Compound; Symmetry; Method; Remark; Zone-centre transverse optical phonon frequency [cm-1]; observed
cubic gallium(III) nitride; -; r2SCAN0; -; 567; zone-centre TO phonon 555 cm⁻¹ (zincblende, 298 K, Raman)
cubic calcium difluoride (CaF2); Fm-3m; r2SCANh; -; 265; zone-centre TO phonon 259 cm⁻¹ (fluorite, single crystal, infrared)
cubic aluminium antimonide (AlSb); F-43m; HSE06 hybrid DFT; -; 319; zone-centre TO phonon 318.9 cm⁻¹ (298 K, Raman scattering)
tetragonal zinc manganese oxide (ZnMn2O4); I41/amd; PBE+U; the highest polar mode's; 582; -